Task: estimate the r2SCAN result for OsBe₂ [P6̄2m].
Answer: ρ 12.02 g/cc, cohesion energy 5.57 eV atom⁻¹ and DOS(E_F) 0.043 per eV per atom

Task: estimate the r2SCAN result for CaPd₂H₂ [P3̄m1].
Answer: formation energy -0.26 eV atom⁻¹

Q: What does r2SCAN+rVV10 give for U₂Ru₅PdC₂ [P4/mmm]?
A: The ρ is 12.77 g/cc, the ΔE vs. competing phases is 204 meV/atom, the cohesion energy is 6.66 eV atom⁻¹ and the DOS(E_F) is 0.51 per eV per atom.

Task: estimate the r2SCAN+rVV10 fit to orders, Monte Carlo result for Cs2CrI4 [P4/mmm].
Answer: T_N from exchange constants fitted to spin-configuration energies 13 K